{"formula": "a-Al₂O₃ surface, F surface density 7.2 nm⁻²", "case": "ligand transfer F* + CCl4 → Cl* + CFCl3, which hands Cl to a top Al atom (originally bonded to 2 O and 2 F), 1.11 nm² cell", "xc": "r2SCAN+rVV10", "remark": "one patch of a glass that a learned potential made; the surface is metastable, as it has a lower form", "length of the new Cl-Al bond in the product [Å]": 2.08}